Calculated properties

At the scalar-relativistic r2SCAN level, the vanadium–palladium neutral-atom pair in isolation (lowest electronic state found, spin-unrestricted) shows a twice the total spin projection (2S_z) at 1.2 Å of 3, a twice the total spin projection (2S_z) at 1.3 Å of 3, a twice the total spin projection (2S_z) at 1.4 Å of 3, a twice the total spin projection (2S_z) at 1.5 Å of 3, a twice the total spin projection (2S_z) at 1.6 Å of 3 and a twice the total spin projection (2S_z) at 1.8 Å of 3.

At the HSE06 level, a Si dangling bond (backed by two O and one Si) near the interface of SiO2 on Si(001) (model 2) (0.9 Å into the amorphous SiO2 from interface 1) (remark: one site in one model; one charge is only metastable; a nearby site is lower; a lower state of another sort isn't counted; this method missed its lab check) shows an energy of the 0/-1 charge transition level above the valence-band maximum of silicon of 1.31 eV.

At the rev-vdW-DF2 level, CH3C(N)NC(CH2)CHO_ads on copper (111) shows a total net Bader charge summed over the adsorbate atoms of -1.30 e, a ΔΦ_ads at an area of 0.9 nm² per adsorbate of -0.35 eV and a highest harmonic vibrational frequency of the adsorbate of 3081 cm-1.

According to LDA, ZrO2 (polar orthorhombic Pca2₁) doped with Ba on 3.12% of the cation sublattice and charge-balanced by vacancies on 1.56% of O sites ((111) film at +1% biaxial strain, one quasi-random Zr31BaO63 cell, single domain, axis 1 the long one and 3 along the polarization as counted from fluorite) (remark: not checked against measurements) has an out-of-plane d33,f of a substrate-clamped film of -1.71 pm/V.

At the ωB97X-D3(BJ) level, gaseous SiFI2⁺ (singlet, cation of: fluorodiiodosilyl radical) shows a stockholder (Hirshfeld) charge on Si of 0.54 e, a stockholder (Hirshfeld) charge on F of -0.11 e and a q_Hirshfeld per I atom of 0.29 e.

According to HSE06//r2SCAN+rVV10, the removal of one surface atom as GeCl4(g) on Cl adsorbed on clean Ge(100)-p(2×2) with tilted dimers, 12.5 atoms/nm² (1.28 nm² cell) (remark: not checked against measurements; a rebuilt layer, which a real surface needn't reach; an upper bound) has a minimum removal energy over the sites sampled, any ligands coming from the surface of 1.27 eV.

According to ωB97M-V/C-PCM//B3LYP-D4, the wet-etch reaction in which liquid water breaks the Si-Si bond of silicon modeled as a Si(SiH3)2(OH)-SiH3 cluster (3 further explicit waters, in pure water, associative path) (remark: this method missed its lab check; the change with temperature is unreliable) has a log10 k (Eyring, per bond, k in s⁻¹, 80 °C, pure water) of -5.6 and a log10 k (Eyring, per bond, k in s⁻¹, 160 °C, pure water) of -3.7.

At the HISS level, V_OH defect (one H inside an O vacancy) in amorphous InGaZnO4 (remark: a learned potential made the glass; not checked against measurements; leaves out levels buried in the valence band; some of its traps are shallow in r2SCAN, and may ionise in a larger cell) shows a standard deviation across sites of the occupied Kohn–Sham defect state energy, in the -1 charge state of 0.52 eV.

At the PBEsol + Landauer transport level, Ti in place of Si at the (113) twin boundary in C54-phase TiSi2 (2.79 solute atoms per nm², with a the shortest axis and c the longest) (remark: the same calculation in r2SCAN missed its lab check on pure metals' clean boundaries; may not be converged) shows an additional specific resistance due to the solute of 0.21 fΩ m², a resistance-area product of 1.86 fΩ m², a mean electron reflection probability of 52.8 % and a Landauer conductance per unit cross-sectional area of 0.2833 ×10¹⁵ S/m².

According to r2SCAN+rVV10, tetragonal (P42/nmc) Hf0.5Zr0.5O2 with La on 6.25% of the cation sites, Sc on 6.25% of the cation sites and compensating vacancies on 3.12% of the O sites (stress-free, one quasi-random Hf14Zr14La2Sc2O62 cell) has a volume per cation site of 33.76 Å³.

According to transition-state theory on HSE06-D3(BJ) on r2SCAN+rVV10 geometries, a single He atom on a freestanding 1H-WS2 monolayer with one S vacancy in the top surface (remark: not checked against measurements; rough, by a factor of ten or more; no tunnelling) has a log10(k/s⁻¹) for crossing the permeation barrier, per pore, from the gas at 1 bar and 25 °C of -92.8 and a log10(k/s⁻¹) for crossing the permeation barrier, per pore, from the gas at 1 bar and 400 °C of -37.4.

According to HSE06 ΔSCF on r2SCAN geometries, an O atom (neighbours Zn at 1.89 Å (which has 4 O), Zn at 1.98 Å (4 O), In at 2.08 Å (6 O), In at 2.32 Å (6 O)) in a-InGaZnO (In:Ga:Zn = 5:1:3) (defect-free, quenched sample 3) (remark: not checked against measurements; a learned potential made the glass) has an O 1s core-level binding energy shift relative to the O average in the defect-free film of -0.15 eV.

According to r2SCAN + Boltzmann transport with a constant relaxation time, cubic W3Ni2N (P4132, no. 213) (r2SCAN structure) (remark: this method missed its lab check on Hall coefficients for a constant mean free path) has a 295 K ordinary Hall coeff. (low field, − for electrons, + for holes) of 4.46 ×10⁻¹⁰ m³/C.

At the rev-vdW-DF2 level, octafluorocyclobutane adsorbed on bare W(110) (coverage 0.88 per nm², intact) (remark: the same calculation in r2SCAN+rVV10 missed its lab check) shows an E_slab+ads − E_slab − E_ads,free of -0.28 eV.

According to r2SCAN+rVV10, rock salt-type AlN:Mg,V (16.7% Mg, 8.33% V, relative to all cations) (stress-free, one quasi-random Al36Mg8V4N48 cell) has an effective CN of Al of 5.8, a mean bond length of aluminum atoms of 2.026 Å, an effective CN of V of 4.7, a mean bond length of vanadium atoms of 1.926 Å, an effective CN of Mg of 5.9 and a mean bond length of magnesium atoms of 2.118 Å.

At the PBE0-D3(BJ) level, the gas-phase reaction Mo(NEt2)4 → Mo(NEt2)3 + NEt2 (remark: not checked against measurements) shows a bond dissociation enthalpy at 298 K of 250.6 kJ/mol and an entropy change of the reaction at 298 K and 1 bar of 209 J/(mol K).

According to rev-vdW-DF2, MoOF4_ads on molybdenum (111) (remark: this method missed its lab check; some starts fell apart, so it may be short-lived) has a chemisorption or physisorption energy (negative if bound) of -4.67 eV and a formation energy w.r.t. Mo(s) + HF(g) + H2O(g) + H2(g) of -5.93 eV.

At the HSE06 on r2SCAN geometries level, the Frank partial of vacancy type in ZnTe (F-43m) (Burgers vector 1/3⟨111⟩, line along ⟨110⟩, fault plane (111), lowest core structure found, dipole array with cores 20 Å apart) (remark: not checked against measurements; a split core, whose energy depends on the cell) shows a total energy per unit length of dislocation line, E_core + Eel + ESF, Te/Zn core average of 0.712 eV/Å.

According to LAK ΔSCF on r2SCAN geometries, a Zn atom (neighbours O at 1.96, 1.97 and 1.98 Å; H at 1.76 Å; nearest metal Zn at 2.76 Å; 1.76 Å from the defect) at an O vacancy holding one H (charge +1; as H on metal; the missing O was bonded to 1 In and 3 Zn; nearest metals Zn at 1.7 Å, In at 2.2 Å, Zn at 2.4 Å, Zn at 2.5 Å and In at 3.3 Å) in amorphous indium zinc oxide with an atomic In:Zn ratio of 1:1 (remark: not checked against measurements; a learned potential made the glass; without the cell's charged background, about 0.2 eV higher per unit of positive charge) has a Zn 2p core-level binding energy shift relative to the Zn average in the defect-free film of 0.06 eV.

According to r2SCAN+rVV10, wurtzite-type Al0.75Sc0.25N with calcium substituted on 2.08% and zirconium on 2.08% of the cation sites (stress-free, one quasi-random Al34Sc12ZrCaN48 cell) (remark: this method missed its lab check) has a high-frequency relative permittivity ε∞ perpendicular to c of 4.90 and an ion-clamped dielectric constant parallel to c of 5.11.

According to HSE06-D3(BJ)//r2SCAN+rVV10 with a CCSD(T) cluster correction, the reaction H* + Cl* → HCl(g) (recombinative desorption) at neighbouring atoms of two dimers in one row (Si-H and Ge-Cl) on otherwise H-passivated Si(001)-2×1 surface (2.36 nm² cell) (remark: not checked against measurements) has a reaction energy with products still adsorbed of 2.71 eV.

According to r2SCAN with HSE06 band edges, Ti on C's site in 3C-SiC (F-43m) (remark: a lower state may be missing; this method missed its lab check) has a lower end of the stable charge-state range of 0.00 e.

At the LDA on r2SCAN+rVV10 geometries level, a free-standing (001) film of 6 cation layers cut from tetragonal (P42/nmc) ZrO2 (indexed on a 3.6 × 3.6 × 5.2 Å cell, with 1 NH3 taken up on each face per 26 Å² cell) (remark: not checked against measurements; the film left that phase as it relaxed, and what it became depends on the search) shows a surface excess energy per unit area relative to the parent crystal and gaseous NH3 at 0 K, averaged over both sides of 0.655 J m-2, an energy measured from the monoclinic (P21/c) bulk and a reservoir of free NH3 at 0 K of 230.8 meV per cation and a ΔE_ads per NH3 vs. the bare slab (exothermic if negative) of -1.628 eV.

At the r2SCAN-D4//PBE0-D3(BJ) level, the gas-phase reaction SnMe3(NiPr2) → SnHMe3 + iPrN=CMe2 (remark: not checked against measurements) shows a HTS − H_reactants at 298 K, single step of 209.8 kJ/mol.